First-principles data

SnSi4C [P3m1], -3% biaxial strain in the (0001) plane | v2-sregTM | DOS near E_F (about ±0.4 eV): 0.244 states/eV per atom
TaWS2Te2 [P3m1], -1.2% biaxial strain in the (0001) plane | r²SCAN+D3(BJ) | ε_⊥ (normal to the (0001) plane): 0.475 %
intermetallic FePt3Ni4 [Immm] | r²SCAN | formation energy per atom: -0.18 eV atom⁻¹
Sc2CoRh3Sn2 [Fmmm], +3% uniaxial strain along [100] | PBEsol | volume per atom: 15.9 Å³ per atom
LiBGeS4 [I-4] | WC | electron effective mass m*: 1.05 m0
Co3PdNi2 [Amm2] | PBEsol+DMFT | maximum PM-phase persistent d-shell moment: 1.283 μ_B | maximum equal-time d-shell moment: 1.766 μ_B | quasiparticle mass enhancement: 2.804
Al3B3P4As2 [P3m1] | r²SCAN | volume per atom: 16.7 Å³ per atom
ruthenium oxide (RuO4) [C2/c], +1.5% uniaxial strain along [100], other dimensions held | r²SCAN+D3(BJ) | average nearest-neighbor distance: 1.689 angstrom | shortest Ru–neighbor distance in the first coordination shell: 1.688 angstrom | maximum first-shell bond length around ruthenium: 1.689 angstrom
C16H11BrO [P21/c], at 2 GPa | HSE06+D3 | maximum first-shell bond length around hydrogen: 1.094 angstrom | volume strain ε_V: -11.90 %
Co7Pd2 [P-62m] | PBEsol | ρ_calc: 9.921 g cm⁻³ | average nearest-neighbor distance: 2.396 angstrom | lattice parameter a: 6.913 angstrom | unit-cell edge length c: 2.529 angstrom | avg. 1NN shell distance (Co site): 2.550 angstrom
NbMoSe4 [Pm] | r²SCAN+D3(BJ) | formation energy per atom: -0.86 eV atom⁻¹
sodium silver aluminum bromide (NaAg2AlBr6) [Fm-3m] | r²SCAN | formation energy per atom: -0.85 eV atom⁻¹
Sr2TaNO3 [Immm], at 4 GPa | HSE06 | theoretical energy band gap: 1.75 eV
BaCoBi2 [Cmcm] | optPBE-vdW (remark: doubtful: it includes the strain energy of another functional's geometry) | formation energy per atom: -0.34 eV atom⁻¹
intermetallic LiNi2Al [P4/mmm] | PBEsol | formation energy per atom: -0.32 eV atom⁻¹
La2Zn3In5 [C2] | r²SCAN | theoretical energy band gap: 0.00 eV